At the r2SCAN level, a (101) slab of Fe2O3 (iron(III) oxide) (space group Pbcn, orthorhombic) shows a specific surface energy of 0.9 J/m². Measurements on Fe2O3 (R-3c) find a mean surface energy of 1.357 J/m².